Computed values

PBEsol run on InGaAl2SeS5 (space group Pm, #6) finished: formation energy = -0.76 eV per atom
SevenNet-l3i5 (machine-learned potential) run on NaLi3Nb4O12 (space group R3, #146) finished: formation energy = -2.45 eV per atom
PBEsol run on CsKCl2 (space group Cmcm) finished: formation energy = -1.95 eV per atom
PBE run on SnHfGeSiO8 (space group P2) finished: formation energy = -2.23 eV per atom
PBE+D3(BJ) run on 2H-SnS2 (space group P-3m1), sheet, 1 layer finished: formation energy = -0.45 eV per atom
r2SCAN run on Zr2Ti2Te5Se3, two-dimensional (2D) nanosheet (remark: doubtful: it includes the strain energy of another functional's geometry) finished: formation energy = -1.08 eV per atom
LDA run on NbAs2 (niobium diarsenide) (space group C2/m, #12) finished: formation energy = -0.61 eV per atom
PBE+D3(BJ) run on WMo2S6 (space group Cm) finished: formation energy = -1.00 eV per atom
r2SCAN run on NaBiS2 (sodium bismuth sulfide) (space group R-3m, #166) (remark: doubtful: it includes the strain energy of another functional's geometry) finished: formation energy = -0.88 eV per atom
PBEsol run on Hf2ZrTiNb2N6 (space group C2, #5) finished: formation energy = -1.72 eV per atom
PET-OMAD-S (machine-learned potential) run on Y3In2Ga3N8 (space group Cm, #8) finished: formation energy = -0.65 eV per atom
PBEsol+D3 run on MgZn3O4 (space group Amm2) (remark: doubtful: it includes the strain energy of another functional's geometry) finished: formation energy = -1.79 eV per atom
r2SCAN run on AlIn2Se2S, two-dimensional (2D) nanosheet finished: formation energy = -0.75 eV per atom
revPBE run on IrPt3GeSi3 (space group Pm, #6) (remark: doubtful: it includes the strain energy of another functional's geometry) finished: formation energy = -0.61 eV per atom
RPBE run on α-cristobalite silica (remark: doubtful: it includes the strain energy of another functional's geometry) finished: formation energy = -2.66 eV per atom; vs lab value: formation enthalpy -909.5 kJ/mol (α-cristobalite, 298 K)
LAK run on CdHgSTe (space group P3m1, #156) (remark: doubtful: it includes the strain energy of another functional's geometry) finished: formation energy = -0.30 eV per atom